Task: estimate the mBEEF result for Zr2TiSiO8 [Pm, monoclinic].
Answer: hole mass (harmonic mean over directions) 1.624 m_e

Task: estimate the DFT (PBEsol) result for the (010) surface of Ga2AlAsSe3 [Cm, monoclinic] (7.7 Å film) (remark: doubtful: the cells may differ in a second way, such as a distortion that only some of them made, so their differences needn't come from the stated change).
Answer: electron affinity 4.2 eV

Task: estimate the hybrid DFT (HSE06) result for a neutral Mn interstitial in Ag2MnGeTe4 [I-42m, tetragonal] (32-atom cell).
Answer: net spin moment of the cell 24 μB and largest spin moment on one atom 4.512 μB

Task: estimate the DFT (PBEsol) result for the (11-20) surface of Rb2KRhCl6 (rubidium potassium rhodium chloride) [P-3m1, trigonal] (10.5 Å film).
Answer: ionization potential 5.5 eV

Q: What does HSE06+D3(BJ) give for NbTe2 [P-6m2]?
A: The density of states within about 0.4 eV of the Fermi level is 0.659 states/eV per atom.

Q: What does r²SCAN+D3(BJ) give for Bi2PoSe2 [R3m, rhombohedral]?
A: The volume is 31 Å³ per atom.

Task: estimate the DFT (r2SCAN) result for a neutral Pt-on-Nb antisite in Nb2Mn3Pt intermetallic [R-3m, rhombohedral] (24-atom cell).
Answer: density of states within about 0.4 eV of the Fermi level 0.964 states/eV per atom

Task: estimate the HISS+SOC result for MgSbSe2Br [C2/m, monoclinic].
Answer: theoretical band gap 2.4 eV